DFT results

A selenium substitutional on oxygen (Se_O) (site 1 of 3) in gamma-Ti₃O₅ (1 in 20) was studied in HSE06 (remark: doubtful: the average over energy may be far from the value at the Fermi level itself, and can even change the other way), where its density of electronic states g(E) within roughly 0.4 eV on either side of the Fermi level equals 0.256 states/eV per atom.
A neutral aluminum vacancy (V_Al) in AlCu₃Ca₄ (Pmm2) (32-atom cell, from the pure elements) was studied in HSE06 (remark: doubtful: it includes the strain energy of another functional's geometry), where its energy of formation equals 0.59 eV.
Experiment gives V2O5 (Pmmn) an electron affinity of 6.46 eV. Within HISS, the (100) surface of α-V2O5 (Pmmn) (5.3 Å film) is found to have an electron affinity (EA) of 5.41 eV.
Within r2SCAN+rVV10, a neutral chromium-on-vanadium antisite (Cr_V) (8-fold site) in Fe₃CrV₄ (P4/mmm) (32-atom cell) (remark: doubtful) is found to have a density of electronic states g(E) within roughly 0.4 eV on either side of the Fermi level of 0.618 states/eV per atom, a spin polarization near the Fermi level of 9.51 %, a net spin magnetization integrated over the cell of 12.99 μ_B and a highest spin moment of any atom of 2.521 μ_B.
A cadmium substitutional on indium (Cd_In) in Al₃InP₄ (R3m) (1 in 4) was studied in TM (remark: doubtful: the moment doesn't fit the electron count, so bands are partly filled on this k-mesh), where its calculated widest band gap in the vicinity of the Fermi level equals 0.923 eV and its calculated electronic gap between occupied and empty levels equals 0.000 eV.
Bi₃In₂Au₆Sb (Pm) was studied in r²SCAN, where its atomic volume equals 24.3 Å^3/atom.
A titanium substitutional on indium (Ti_In) (next to 3 As and 1 Sb) in In₈As₇Sb (P4̄m2) (1 in 16) was studied in HSE06, where its ΔE_sub equals 0.02 eV.
Within PBEsol+DMFT, Ni3PdAu2Zn2 (Fmmm) is found to have a largest lasting magnetic moment of any d shell in the paramagnetic regime of 0.379 μ_B, a largest instantaneous d-electron local moment of 0.988 μ_B and a quasi-particle mass in units of the bare band mass of 2.211.
Within PBEsol, a (001) surface slab of YbLiO₂ (about 7 Å thick, with Fe for the outermost Yb) (remark: doubtful) is found to have a mean nearest-neighbour (NN) spacing of 2.084 angstrom, a geometric thickness (center to center of the outermost atoms) of 4.739 angstrom and a nearest-neighbour separation between a substitutional atom and the host film of 1.884 angstrom.
Hf3WC4 (C2/m) was studied in MACE-MPA-0 (machine-learned potential), where its atomic volume equals 11.9 Å^3/atom.
Within r2SCAN+D3(BJ)-ATM, a neutral calcium-on-strontium antisite (Ca_Sr) in MoCaSr₂N₄ (Pmn2₁) (32-atom cell) is found to have a calculated widest band gap in the vicinity of the Fermi level of 2.536 eV and a calculated electronic gap between occupied and empty levels of 2.536 eV.
a (110)-oriented Sn₂Ni₃Sb surface (Cmcm) (11.8 Å film) was studied in r²SCAN, where its mean nearest-neighbour (NN) spacing equals 2.532 angstrom, its height difference between the highest and lowest nuclei in the film equals 9.926 angstrom and its shortest nearest-neighbor distance equals 2.507 angstrom.
A freestanding sheet of VTe₅ was studied in HSEsol, where its highest spin moment of any atom equals 1.853 μ_B.
A nickel substitutional on carbon (Ni_C) in SiC₂N₄ (Pn3̄m) (1 in 16) was studied in HSE06, where its lattice parameter a equals 6.654 angstrom, its average nearest-neighbor distance at the 2-coordinate dopant site equals 1.605 angstrom and its relative variation of the volume per atom equals 0.771 %.
Ru₄Fe₂Ti₃Si₃ (Imm2) was studied in vdW-DF2, where its bulk modulus B_0 equals 200 GPa.
Se substituting for N in Ge2N2O (Cmc21) (1 in 16) was studied in HSE06 (remark: doubtful: it includes the strain energy of another functional's geometry), where its ΔE_sub equals 3.68 eV.
Within r2SCAN+D4, a (101̄0)-oriented AlSiO₃ surface (P3̄1m) (8.2 Å film) is found to have an electron affinity (EA) of 1.72 eV.
a (010)-oriented Cd₃PbSe₂Te₂ surface (Amm2) (10.1 Å film) was studied in PBEsol, where its specific surface energy equals 0.17 J/m².
Within r²SCAN, a cobalt substitutional on iron (Co_Fe) in FeAsO₄ (C2) (1 in 4) is found to have a ΔE_sub of 1.41 eV.
An aluminum substitutional on magnesium (Al_Mg) in Co₂RhMgC (Pmmm) (1 in 6) was studied in N12, where its density of electronic states g(E) within roughly 0.4 eV on either side of the Fermi level equals 0.761 states/eV per atom, its spin polarization near the Fermi level equals -30.08 %, its net spin magnetization integrated over the cell equals 5.252 μ_B and its highest spin moment of any atom equals 0.477 μ_B.
Within PET-OMAD-S (machine-learned potential), Ti₆ZrHfGe₄ (Amm2) is found to have a bulk modulus B_0 of 124 GPa.
Within PBEsol, Zn₂Ni₃Co₅Ti₆ (Pm) is found to have a mean separation ⟨d⟩ between cobalt and its 8 closest neighbors of 2.532 angstrom and a mean separation ⟨d⟩ between nickel and its 8 closest neighbors of 2.522 angstrom.
Within vdW-DF3-opt2, the (010) surface of Ru5Pt2 (Immm) (9.5 Å film) (remark: doubtful: it includes the strain energy of another functional's geometry) is found to have a specific surface energy of 3.09 J/m².
Ru2IrO6 (P-3m1) was studied in BEEF-vdW (remark: doubtful: it includes the strain energy of another functional's geometry), where its formation energy equals -0.67 eV per atom.
a (110)-oriented IrCrVSi surface (F4̄3m) (8.2 Å film) was studied in vdW-DF-C09 (remark: doubtful: it includes the strain energy of another functional's geometry), where its specific surface energy equals 2.91 J/m².
The (11-20) surface of KMgSbCl6 (P312) (10.0 Å film) was studied in r²SCAN, where its electron affinity (EA) equals 3.70 eV.
A sheet of NiCl2 (P63mc) (1 layer) was studied in rVV10 (remark: doubtful), where its CBM effective mass equals 1.34 m₀.
Within HSE06, the (110) surface of Pd8AgGa2 (C2/m) (3.8 Å film) is found to have a vacuum work function of 4.82 eV.
Cu₂La₂SO₃ (R3̄m) was studied in MACE-MPA-0 (machine-learned potential) (remark: doubtful: the cell and its end members may not have kept one structure), where its mixing energy relative to LaCuO₂ and LaCuS₂ in the R3̄m structure equals 285.0 meV atom⁻¹.
Ti5InBi2 (I4/mcm) was studied in LDA, where its density of electronic states g(E) within roughly 0.4 eV on either side of the Fermi level equals 1.081 states/eV per atom.
Within HSE06, a neutral magnesium vacancy (V_Mg) in NiMg₂O₃ (P3̄m1) (54-atom cell, from the pure elements) (remark: doubtful: it includes the strain energy of another functional's geometry) is found to have an energy of formation of 7.88 eV.
The (100) surface of Hf8Sn (I4/mmm) (14.2 Å film) was studied in HSE06, where its calculated VBM–CBM gap equals 0.00 eV.